First-principles data

ordered Ta0.25Nb0.75As0.5P0.5 [No. 8], (001) biaxial strain, ε = -1.2% by LAK -> calculated energy band gap 0.00 eV
Ge5C [No. 4], +4.5% [010] uniaxial strain, lateral dimensions fixed by HSE (remark: doubtful: it relaxed to a cell whose proportions differ from the given one's by over 8%) -> calculated energy band gap 0.00 eV